Benchmark for Ca2As (I4/mmm)

Lattice constant c: calculated: r2SCAN meta-GGA 15.79 Å; DFT (PBE) 15.86 Å; DFT (PBEsol) 15.72 Å | measured: 15.56 Å (tetragonal)
Lattice constant a: calculated: DFT (PBE) 4.578 Å; r2SCAN meta-GGA 4.553 Å; DFT (PBEsol) 4.488 Å | measured: 4.63 Å (tetragonal)